Simulation summary

TASK on r²SCAN+rVV10 geometries predicts that 2H-MoTe2 (P63/mmc) with Ti on 4.17% of the Mo sites (5.4×10²⁰ cm⁻³) (bulk layered crystal, periodic array of neutral dopants, at the undoped r2SCAN+rVV10 lattice, site symmetry mm2, no spin-orbit coupling) (remark: not checked against measurements; another form is close in energy, and other methods may prefer it) has a doping-induced valence-band-edge shift ΔE_v for the lowest split component (minority spin) of -0.270 eV, a spectral weight of the lowest-energy component of the split valence band maximum in the minority-spin channel of 24 %, an energy of the second-lowest minority-spin VBM-derived level relative to the undoped VBM of 0.060 eV, a minority-spin spectral weight of the second-lowest VBM sublevel of 30 %, a minority-spin shift upon doping of the 3rd-lowest valence-band-edge sublevel of 0.356 eV and a weight in the minority-spin spectral function of the third-lowest split valence-band-edge level of 37 %. HSE06 at r²SCAN's lattice predicts that S replacing As next to Zn replacing Ga in zinc-blende GaAs (F-43m) (charge 0, C3v symmetry, atom: the defect's S, with 3 Ga and 1 Zn as neighbours) has a largest wavenumber from the one-atom partial Hessian (rest of the 64-site supercell frozen, one k-point) of 251 1/cm.